ZrRuN2 (space group R-3m), (11-20) surface, 4.9 Å film
functional: GGA-PBEsol
work function: 4.08 eV

CoIr$_{2}$Si$_{6}$ (space group Immm, #71)
functional: PET-OMat-S (machine-learned potential)
energy of formation: -0.47 eV per atom

ZrSiO$_{4}$(110) (space group F$\bar{4}$3m, #216), 8.8 Å film
functional: GGA-PBE
electron affinity: 4.95 eV

GaAl3O6 (space group R-3), (11-20) surface, 4.8 Å film
functional: PBE+D3(BJ)
remark: doubtful: it includes the strain energy of another functional's geometry
surface energy: 1.90 J/m²

ZrCd2 (space group Fd-3m), Au substituting for Cd, 1 in 16
functional: GGA-PBE
remark: doubtful
density of states within about 0.4 eV of the Fermi level: 1.070 states/eV per atom

TaWMoS6 (space group P3m1)
functional: DFT-LDA
density of states within about 0.4 eV of the Fermi level: 0.239 states/eV per atom

Ti$_{2}$AlN MAX phase, In-on-Al substitution, 1 in 8
functional: MACE-MPA-0 (machine-learned potential)
substitution energy: 0.47 eV

Cd2Zn2S3Se (space group Pm)
functional: PET-OMat-S (machine-learned potential)
bulk modulus: 56 GPa